trigonal Li2Tl3NpF9 [P-3m1, trigonal] was studied in r2SCAN meta-GGA, where its magnetisation equals 0.15 T.